Simulation summary

* atomic Mo adsorbed on Mo/Si-terminated tetragonal MoSi2(110): rev-vdW-DF2 (remark: this method missed its lab check) formation energy relative to Mo(s) 1.89 eV
* reaction Al(N(CH3)2)2(CH3)* → Al(N(CH3)2)2* + CH3* on Al-terminated Al3Ta(110): harmonic transition-state theory on r2SCAN+rVV10//rev-vdW-DF2 (remark: the same calculation in rev-vdW-DF2 missed its lab check on barriers) 200 °C forward rate constant, log10(k/s⁻¹) 1.3, 300 °C forward rate constant, log10(k/s⁻¹) 3.4, 400 °C forward rate constant, log10(k/s⁻¹) 4.9, log10 of the reverse reaction rate per site in s⁻¹ at unit coverages and 300 °C 8.1, log10 of the reactive sticking probability at 300 °C 0.0
* a single Ru adatom on Cu(111) with Ir in a quarter of its top layer: r2SCAN+rVV10 (remark: this method missed its lab check on metal adatoms; the added element's arrangement is assumed) adatom adsorption energy E_ads (gas-phase atom as zero, negative if bound) -4.129 eV
* amorphous In-Zn oxide (In:Zn = 5:1), O vacancy (charge +1; the missing O was bonded to 3 In; nearest metals In at 1.9 Å, In at 2.0 Å, In at 2.1 Å, In at 3.5 Å and In at 3.8 Å): r²SCAN (remark: not checked against measurements; a learned potential made the glass; it may ionize in a larger cell; this form is never the stable one in HSE06) second-moment width √M_2 of the full In, Ga and H ESR hyperfine envelope 177.6 mT, overall ESR hyperfine broadening from In, Ga and H nuclei (standard deviation σ, single dominant nucleus excluded) 116.2 mT, participation ratio P of the spin distribution (~170-atom cell, whole cell = 1) 0.126
* rhodium metal (space group Fm-3m, No. 225), substitutional P solute on the Rh site at a coherent (111) twin boundary: r²SCAN Bader charge of P at the site nearest the fault plane -0.11 e, nearest-neighbour distance of P at the site closest to the fault plane 2.663 angstrom, phosphorus Bader net charge away from the fault (bulk-like site) -0.10 e, P nearest-neighbour distance far from the fault plane 2.66 angstrom, defect relaxation volume away from the fault, in the bulk-like region -1.8 Å3
* B₂H₆ adsorbate on a hydroxylated monoclinic HfO₂(-111) surface with terminal and bridging OH coverages of 2.3 and 2.3 per nm², respectively, coverage 0.76 per nm², intact: r2SCAN+rVV10 (remark: at best metastable, as a reacted form is lower in r2SCAN+rVV10) adsorbate net charge from Bader analysis 0.01 e, ΔE_vac on adsorption -0.09 eV
* dissociative electron attachment to gas-phase O₃ yielding O₂⁻ + O, parent molecule: ozone: B2GP-PLYP-D3(BJ)//ωB97X-D3(BJ) (remark: not checked against measurements) thermochemical reaction threshold ΔE(0 K) -0.17 eV
* amorphous Ga-Zn oxide (Ga:Zn = 2:1), Ga atom (neighbours O at 1.89, 1.89, 1.99, 2.04 and 2.06 Å; nearest metal Ga at 2.82 Å; 2.1 Å from the defect) at an O vacancy holding one H (charge 0; as H on metal; the missing O was bonded to 2 Ga and 2 Zn; nearest metals Ga at 1.9 Å, Zn at 2.1 Å, Ga at 2.1 Å, Zn at 3.2 Å and Ga at 3.2 Å): LAK on r2SCAN geometries (remark: a learned potential made the glass; this form is never the stable one in HSE06) s-projected atomic spin population (PAW sphere) 0.002 electrons, p-electron spin moment of the atom within its PAW sphere 0.002 electrons, d-orbital spin population in the atom's PAW sphere 0.003 electrons
* polar orthorhombic HfO₂ (No. 29) with 6.25% of the anions replaced by N and 3.12% of the O sites vacant to balance charge, stress-free, Hf32O58N4 cell, uniform polarization reversal through the tetragonal structure: GGA-PBEsol (remark: the same calculation in r2SCAN+rVV10 missed its lab check; the tetragonal structure is distorted; real films switch at far lower fields) forward-switching intrinsic E_c, from the steepest gradient of the energy–polarization path 10.8 MV/cm, E_c (intrinsic, max. path slope, backward) 7.4 MV/cm
* wurtzite Al0.67Sc0.33N with La on 16.7% of the cation sites, (0001) film at -1% biaxial strain, one quasi-random Al24Sc16La8N48 cell, uniform polarization reversal through the layered hexagonal structure: HSE06 on r2SCAN+rVV10 geometries (remark: not checked against measurements) transition-state energy for polarization switching, relative to the initial polar state 298.1 meV per formula unit
* an adlayer of tmm on Ru(0001), 1.02 nm² cell, tmm: trimethylenemethane: r2SCAN+rVV10//rev-vdW-DF2 mean formation energy per adsorbate at 1.0 per nm², against CH₄(g) and H₂(g) 2.30 eV, mean formation energy per adsorbate at 2.0 per nm², against CH₄(g) and H₂(g) 2.47 eV, mean formation energy per adsorbate at 2.9 per nm², against CH₄(g) and H₂(g) 2.56 eV, mean formation energy per adsorbate at 3.9 per nm², against CH₄(g) and H₂(g) 2.75 eV
* gamma-TiCu, r2SCAN structure: LAK + Boltzmann transport with a constant relaxation time (remark: the same calculation in r2SCAN missed its lab check on Hall coefficients for a constant mean free path; a component's sign depends on the scattering that is assumed) weak-field ordinary Hall coefficient at 295 K with the magnetic field along the a axis -0.917 ×10⁻¹⁰ m³/C, R_H (ordinary, B → 0, B ∥ c, T = 295 K, negative if electron-like) 0.937 ×10⁻¹⁰ m³/C, 295 K ordinary Hall coeff. (low field, avg. over directions, − for electrons, + for holes) -0.299 ×10⁻¹⁰ m³/C
* gas-phase dissociation Mo(NtBu)2(OH) → Mo(NtBu)2 + OH: r2SCAN-D4//ωB97X-D3(BJ) (remark: not checked against measurements; a ground state's spin is unsure) 0 K bond dissociation energy 4.78 eV
* gas-phase reaction BBr3 + H2O → BBr2(OH) + HBr: transition-state theory on ωB97M-V//PBE0-D3(BJ) (remark: not checked against measurements; the barrier from the reactants' complex may be much higher) log10 of the effective first-order rate constant in s⁻¹ for 100 Pa of coreactant at 200 °C -0.3, log10 of the effective first-order rate constant in s⁻¹ for 100 Pa of coreactant at 300 °C 0.2, log10 of the effective first-order rate constant in s⁻¹ for 100 Pa of coreactant at 400 °C 0.7
* molybdenum (space group Im-3m, No. 229), hop of a single Pt impurity into an adjacent Mo vacancy, 2.73 Å jump with fractional vector 0.5, 0.5, 0.5: RPBE + a wind-force scattering model (remark: the same calculation in r2SCAN missed its lab check; its sign is often wrong in transition metals) electron-wind parameter K = ρZ_wind for I ∥ jump vector, counted negative when the wind drives the atom along the electron flow -174 uOhm cm
* H_O in a-InGaO (In:Ga = 1:1), charge -1, with H bonded to In at 1.78 Å, and 2.85 Å from the nearest O: r²SCAN (remark: a learned potential made the glass; this method's wavenumbers just missed their lab check) ω_max of H (harmonic) 1534 1/cm, net Bader charge of H -0.44 e
* H-terminated Si(111) (initially one H per surface Si) with 5.2 H atoms per nm² replaced by Br, recoil ejection of Br from the surface, kick along the outward normal to the Br atom, which has 1 Br-Si bond to the surface and is outermost, 1.15 nm² cell at 0 K: PBEsol on r2SCAN geometries (remark: the same calculation in r2SCAN missed its lab check on differences between elements' cohesive energies) unrelaxed binding energy of Br (cost of removal as a neutral atom, all atoms fixed) 3.76 eV
* amorphous SiO₂ with 4.1 OH/nm², reaction O-H* + InMe3 → O-InMe2* + CH4 (InMe3 = trimethylindium) at a full inhibitor layer of (dimethylamino)trimethylsilane (bound by SiMe3(NMe2) + H* → SiC3H9* + C2H7N; 2.8 per nm²), 1.45 nm² cell: r2SCAN+rVV10 (remark: one patch of a glass that a learned potential made; the slab has a lower form) d_TS(H–C), reacting atoms 1.37 angstrom, d_TS(In–O), reacting atoms 2.51 angstrom, d_TS(O–H), reacting atoms 1.24 angstrom, d_TS(In–C), reacting atoms 2.43 angstrom
* InGaZnO₄ quenched into the amorphous state at 270 K ps⁻¹, Ga atom (bonded to 4 O; 2.80 Å from the defect) at interstitial H (charge -1; as a hydroxyl; nearest metals Ga at 2.5 Å, Ga at 2.6 Å, Zn at 2.6 Å, Ga at 2.8 Å and Zn at 2.9 Å): LAK on r2SCAN geometries (remark: such values missed their lab check; a learned potential made the glass; it may ionize in a larger cell; metals trap two of the electrons, and in HSE06 such forms are almost never as stable as charge +1) ⁷¹Ga NMR quadrupolar coupling parameter C_Q -18.0 MHz
* alpha-silicon nitride, Si-site Au (Au_{Si}), on the 6c site with 4 N neighbours at a mean 1.74 Å: DD-RSH-CAM shortest Au–N bond length, q = +3 2.12 angstrom, distance of the Au atom from the lattice site, charge +3 1.56 angstrom, shortest Au–N bond length, q = 0 1.96 angstrom, distance of the Au atom from the lattice site, charge 0 0.35 angstrom, shortest Au–N bond length, q = -1 1.99 angstrom, distance of the Au atom from the lattice site, charge -1 0.37 angstrom
* gaseous La(SH)2, name: bis(sulfanyl)lanthanum: ωB97X-D3(BJ) vibrational zero-point energy 0.455 eV, lowest harmonic vibrational wavenumber 52 1/cm, highest harmonic frequency 2740 1/cm
* amorphous SiO₂ capped with amorphous Al₂O₃, Al atom (bonded to 4 O at 1.72 to 1.88 Å; 3.9 Å from the defect's centre; 4.7 Å into the amorphous Al2O3 from the interface) at interstitial H (charge +1; 5.1 Å into the amorphous Al2O3 from the interface) in a stack: PBEsol ΔSCF on HSE06 geometries (remark: atoms' shifts narrowly missed their lab check; one small model of the interface; includes a wider rearrangement of the stack; the frozen core made Al's shifts 12% off in test molecules) E_B − ⟨E_B⟩ for Al 2p (average taken inside the amorphous Al₂O₃ without the defect) 0.63 eV, aluminum 2p chemical shift excluding final-state screening, referred to the average photoemission line inside the amorphous Al₂O₃ film without the defect 0.60 eV, Al 2p CLS, screening part (ref. mean line inside defect-free a-Al₂O₃) 0.03 eV
* amorphous Al₂O₃ with 7.2 OH/nm², reaction O-H* + AlMe3 → O-AlMe2* + CH4 (AlMe3 = trimethylaluminium) at a full inhibitor layer of bis(dimethylamino)dimethylsilane (bound by SiMe2(NMe2)2 + H* → SiC4H12N* + C2H7N; 1.8 per nm²), less one molecule per cell,, 1.11 nm² cell, gas at 10 Pa: transition-state theory on r2SCAN+rVV10 (remark: not checked against measurements; one patch of a glass that a learned potential made; the slab has a lower form; with estimated vibrations) log10[k_des(product) (s⁻¹)] at 250 °C 11.6, lg of the reactive collision probability at the surface at 250 °C 0.0
* YNiC2 (space group Amm2), r2SCAN structure, axes a < b < c: PBEsol + Boltzmann transport with a constant mean free path (remark: not checked against measurements; the lattice has imaginary phonons at 295 K in one or more functionals) transverse ordinary magnetoresistance Δρ/ρ_0 (three-axis mean, B × mean free path = 100 T·nm) 0.49 %, transverse ordinary magnetoresistance Δρ/ρ_0 (three-axis mean, B × mean free path = 1000 T·nm) 23 %, ordinary (orbital) longitudinal magnetoresistance averaged over three axes at a field–mean-free-path product of 100 T nm 0.21 %, ordinary (orbital) longitudinal magnetoresistance averaged over three axes at a field–mean-free-path product of 1000 T nm 12 %
* boundary of a (31-44) twin in WC (structure type WC): RPBE (remark: not checked against measurements) interfacial energy of the grain boundary 3.639 J m⁻²
* GaN(0001) with 0.75 ML OH and 0.25 ML H₂O together capping every top Ga atom, surface O atom (bonded to 2 H and Ga; donating 2 H bonds to O; level with the surface's top heavy atom; one of 3 alike): r2SCAN on r2SCAN+rVV10 geometries (remark: the slab has an unscreened polarization field; the surface is metastable, as it has a lower form) initial-state Bader charge of O (no core hole) -1.34 e, net Bader charge of the core-ionized oxygen atom, core-hole charge included -0.86 e, max–min spread in initial-state O 1s chemical shifts among like atoms 0.14 eV
* α-AlF₃(01-12), 5c site, ligand transfer F* + GaCl3 → Cl* + GaFCl2, which hands Cl to a top Al atom (originally bonded to 5 F), 1.92 nm² cell: ωB97M-V//r2SCAN+rVV10 (remark: not checked against measurements) adsorption energy of the reactant in the initial state, negative when bound -1.80 eV
* ScAl₇N₈ (space group Cm, No. 8), N-site Cl (Cl_{N}), an ordered alloy, on the 2a site with 4 Al neighbours at a mean 1.94 Å: r2SCAN with HSE06 band edges + a polaron self-interaction correction (remark: a charge may not be stable; such peaks were too low in GaN) PL band maximum ħω_max for radiative capture of a VBM hole in charge state +1 3.90 eV
* hydroxylated monoclinic ZrO₂ (-111) surface with a bridging OH density of 4.5 nm⁻², reaction O-H* + RuCp2 → O-Ru(C5H5)* + CpH (RuCp2 = bis(cyclopentadienyl)ruthenium), 1.33 nm² cell: HSE06-D3(BJ)//r2SCAN+rVV10 (remark: r2SCAN+rVV10 missed its lab check on barriers) activation barrier from the adsorbed state 2.28 eV, transition-state energy relative to the separated reactants 1.21 eV
* the reaction BOC(CF3)(CHC(CF3)(O))* → hfac* + B* on Ir(211), hfac: hexafluoroacetylacetonate: rev-vdW-DF2 d(B–O) at the transition state for the bond being cleaved 2.14 angstrom, magnitude of the imaginary frequency at the transition state in the rigid-slab approximation 136 1/cm, net QTAIM charge on the adsorbate in the transition state -0.78 e, ZPE correction to the forward barrier -0.06 eV
* amorphous oxide with a metal composition of In:Ga:Zn = 1:1:2, O atom (bonded to 1 In, 1 Ga and 1 Zn; 1.58 Å from the defect) at interstitial H (charge +1; as a hydroxyl; nearest metals In at 2.5 Å, Zn at 2.5 Å, In at 2.7 Å, In at 2.7 Å and Zn at 2.7 Å): HSE06 on r2SCAN geometries (remark: such values missed their lab check; a learned potential made the glass) ¹⁷O quadrupole coupling C_Q (eQV_zz/h) -3.43 MHz
* amorphous oxide with a metal composition of In:Ga:Zn = 2:3:1, In atom (neighbours O at 2.04, 2.12, 2.16 and 2.49 Å; nearest metal Ga at 3.09 Å; 1.72 Å from the defect) with the most spin in its sphere at an O vacancy (charge +1; the missing O was bonded to 2 In and 1 Ga; nearest metals In at 1.7 Å, Ga at 1.8 Å, In at 2.5 Å, Ga at 2.9 Å and Zn at 3.0 Å): LAK on r2SCAN geometries (remark: not checked against measurements; a learned potential made the glass; the isotropic part lacks core polarization; this form is never the stable one in HSE06) ¹¹⁵In isotropic hyperfine coupling constant 2060 MHz, principal hyperfine parameter A_ii of ¹¹⁵In (smallest in magnitude) 1992 MHz, ¹¹⁵In hyperfine interaction along the principal axis of second-strongest coupling 1995 MHz, principal hyperfine parameter A_ii of ¹¹⁵In (largest in magnitude) 2193 MHz